Ga$_7$PBi$_6$ [I-4m2]
functional: PBEsol
computed band-gap energy: 0.00 eV